{"compound": "Ca4MgSe5", "space_group": "R-3m, #166", "system": "V_Se^0 (site 3 of 3), 40-atom simulation cell", "method": "DD-RSH-CAM+SOC", "calculated largest spacing between adjacent energy levels near the Fermi level [eV]": 1.477, "calculated occupied-unoccupied gap [eV]": 1.365}
{"compound": "Cu2ZnSnS4", "space_group": "I-4", "system": "Sc substituting for Zn, 1 in 4", "method": "HSE06", "calculated largest spacing between adjacent energy levels near the Fermi level [eV]": 1.185, "calculated occupied-unoccupied gap [eV]": 0.000}
{"compound": "RbH2SeI", "space_group": "Pmma, #51", "method": "HSE06", "calculated largest spacing between adjacent energy levels near the Fermi level [eV]": 4.528, "calculated occupied-unoccupied gap [eV]": 4.528}
{"compound": "Ge11Si", "space_group": "P-4m2", "system": "neutral Si-on-Ge antisite (site 3 of 6), 24-atom cell", "method": "HSE06", "calculated largest spacing between adjacent energy levels near the Fermi level [eV]": 0.844, "calculated occupied-unoccupied gap [eV]": 0.844}